{"compound": "NiAs-type nickel bismuthide", "space_group": "P63/mmc", "method": "MACE-MPA-0 (machine-learned potential)", "formation energy [eV/atom]": 0.0, "experimental value": "formation enthalpy = -7.8 kJ/mol"}
{"compound": "ScGaN2", "space_group": "Cm", "method": "RPBE", "formation energy [eV/atom]": -1.1}
{"compound": "trigonal Al5As3GaP3", "space_group": "P3m1", "method": "DFT-r2SCAN", "formation energy [eV/atom]": -0.6}
{"compound": "tetragonal Au2CdSe4Si", "space_group": "I-4", "method": "DFT-PBE", "remark": "doubtful: it includes the strain energy of another functional's geometry", "formation energy [eV/atom]": -0.2}
{"compound": "hexagonal K-Na-Bi compound K3Na3Bi2", "space_group": "P-6m2", "method": "PET-OMat-S (machine-learned potential)", "formation energy [eV/atom]": -0.3}
{"compound": "orthorhombic Au-Pb-Ga compound AuPb2Ga2", "space_group": "Aea2", "method": "SevenNet-0 (machine-learned potential)", "formation energy [eV/atom]": -0.1}
{"compound": "monoclinic GeNiPtSi", "space_group": "Pm", "method": "PET-OMat-S (machine-learned potential)", "formation energy [eV/atom]": -0.5}
{"compound": "rhombohedral tantalum niobium sulfide TaNb3S8", "space_group": "R3m", "method": "MACE-MPA-0 (machine-learned potential)", "remark": "doubtful: it includes the strain energy of another functional's geometry", "formation energy [eV/atom]": -1.0}
{"compound": "In4AlBAs6", "space_group": "C222", "method": "DFT-PBE", "formation energy [eV/atom]": -0.1}
{"compound": "HfWO5", "space_group": "I4mm", "method": "LAK", "remark": "doubtful: it includes the strain energy of another functional's geometry", "formation energy [eV/atom]": -2.9}
{"compound": "Ag2CuBi", "space_group": "P3m1", "method": "BLYP", "remark": "doubtful: it includes the strain energy of another functional's geometry", "formation energy [eV/atom]": 0.3}
{"compound": "monoclinic AuB3Sb3", "space_group": "Pm", "method": "SCAN", "remark": "doubtful: it includes the strain energy of another functional's geometry", "formation energy [eV/atom]": 0.6}